Calculated properties

| Compound | System | Functional | Remark | Ga 1s binding energy shift without final-state effects, relative to the Ga average in the defect-free film [eV] | Ga 1s BE shift (initial state only, same atom, defective minus pristine) [eV] |
|---|---|---|---|---|---|
| amorphous InGaZnO4 | Ga atom (bonded to 4 O; 3.75 Å from the defect) at interstitial H (charge +1; as a hydroxyl; nearest metals Zn at 2.4 Å, In at 2.7 Å, In at 2.9 Å, Zn at 2.9 Å and In at 2.9 Å) | r²SCAN | not checked against measurements; a learned potential made the glass; includes a lasting rearrangement of the glass; without the cell's charged background, about 0.2 eV higher per unit of positive charge; with the core hole its sign may differ | -0.39 | -0.04 |